First-principles data

1. Bi3SbS6 (P21/m): r2SCAN+D4 shear modulus μ 15 GPa, modulus of elasticity in tension 41 GPa
2. orthorhombic calcium metagermanate perovskite, ion: O, by: vacancy, directions: 3: HSE06 (on a learned potential's structures, which DFT didn't relax again where its forces were small, with any size correction from that potential's own relaxations, and in HSE06's lattice) (remark: here with no correction for the supercell's size) activation energy for oxygen migration in all three dimensions by the vacancy mechanism, calculated with HSE06 0.29 eV